Calculations on tetrakis(dimethylamido)hafnium adsorbed on a full inhibitor layer of benzenethiol (bound by PhSH → C6H5S* + ½ H2; 2.0 per nm²), less one molecule per cell, on bare W(110) (1.48 nm² cell) with r2SCAN+rVV10 yield a shortest Hf–W distance between the molecule and the surface (Hf in the molecule, W in the surface) of 3.20 Å, a shortest N–W distance between the molecule and the surface (N in the molecule, W in the surface) of 2.27 Å, a z-position of the precursor Hf relative to the top heavy atom of the undisturbed layer of 0.7 Å and an adsorbate net charge from Bader analysis of -0.19 e.